Calculated properties

compound & space group & system & experiment & theory & remark & result \\
\hline
Ga₂MgSeS₃ & No. 62 & - & - & HSE06+D3 & - & formation energy -0.98 eV per atom \\
Ni₁₂TaGe₃ & No. 123 & - & - & r²SCAN & - & volume 11.3 Å³ per atom \\
Zn₁₂Sr₅TlO₁₈ & No. 6 & - & - & HSE06 & - & formation energy -1.75 eV per atom \\
iron orthosilicate spinel & - & - & density = 4.849 g/cm³ (γ (spinel), 296 K, X-ray diffraction) & r²SCAN+U & - & density 4.82 g/cm³; energy above competing phases 16 meV/atom \\
La3Tm2Ru2 & C2/c & - & - & r²SCAN & 4f moments left out & net magnetic moment 0.00 μB per atom \\
Th2C & R-3m & - & - & r²SCAN+rVV10 & - & net magnetic moment 0.05 μB per atom \\
MnAu5In & Cm & (001) surface & - & r²SCAN & - & surface energy 0.90 J/m² \\
NaSbTe₂ & No. 166 & neutral V_Sb defect, Sb-rich & - & r²SCAN+rVV10 & - & formation energy 2.24 eV \\
Al₇Zn₂Na₂P₉ & No. 44 & - & - & r²SCAN+rVV10 & - & volume 20.5 Å³ per atom \\
dimolybdenum phosphide & No. 11 & (011) facet & - & r²SCAN & - & surface energy 2.10 J/m² \\
Mo₃TaCs₈O₁₆ & No. 2 & - & - & r²SCAN+U & the magnetic order is undecided & largest atomic moment 0.62 μB; magnetisation 0.02 T; lead of parallel spins over the best other order 0.0 meV per magnetic atom \\
V₂TiO₄ & No. 65 & (201) facet & - & r²SCAN & - & adsorption energy of whole NH3 in r2SCAN -1.02 eV \\
MoHfSi & No. 62 & elements: metals & - & r²SCAN & - & energy of the cheapest swap of two unlike atoms 1.50 eV \\
SnTiO₄ & No. 13 & - & - & r²SCAN & - & bulk modulus 216 GPa \\
Au₆Pd₁₇Ti₃Mg₂ & No. 2 & (001) facet & - & RPBE & on (001), O next to Au and Pd, H to Pd & energy of H2O's fragments side by side in RPBE 1.28 eV \\
Gd₃H₂C₃O₁₁ & No. 143 & - & - & HSE06 & - & volume 10.6 Å³ per atom \\